DFT results

wolframite-type ScNbO4 [P2/c, #13] was studied in derived from first-order quasi-harmonic phonons in HSE06 (with r2SCAN's k-mesh correction), where its absolute difference between the HSE06 mean linear thermal expansion coefficient from 300 to 1000 K and 5 × 10⁻⁶/K equals 0.8 ppm/°C.